First-principles data

intermetallic Tb3Eu2In3 (P63/mcm, No. 193) was studied in PBE+U, where its E_f equals -0.2 eV atom⁻¹.
SrPbZrSnO6 (Pm, No. 6) was studied in DFT-PBE, where its E_f equals -2.3 eV atom⁻¹.
stannous oxide (Cmce, No. 64) (input geometry: Cmca, form 1) was studied in MACE-MPA-0 (machine-learned potential) (remark: doubtful: it includes the strain energy of another functional's geometry), where its E_f equals -1.3 eV atom⁻¹. In experiments on SnO (P4/nmm), the formation enthalpy is -66.8 kcal/mol (from crystalline Sn).
Within PET-MAD-S 1.6 (machine-learned potential), Zn3SSe2 (Imm2) is found to have an E_f of -0.9 eV atom⁻¹.
Within PET-OMat-S (machine-learned potential), ZrTi3Si4 (Pm) is found to have an E_f of -0.8 eV atom⁻¹.
Nb6CP5 (P2/m, No. 10) was studied in DFT-PBE (remark: doubtful: it includes the strain energy of another functional's geometry), where its E_f equals -0.6 eV atom⁻¹.
Co2Cu (P-3m1) was studied in MACE-MPA-0 (machine-learned potential), where its E_f equals 0.1 eV atom⁻¹.
Within TPSS, ZnB4Sn (Pmmm, No. 47) (remark: doubtful: it includes the strain energy of another functional's geometry) is found to have an E_f of 0.5 eV atom⁻¹.